Computed values

Sc5As3Se3 (Pmm2) by rMS-RPBEl => volume 31.4 Å³/atom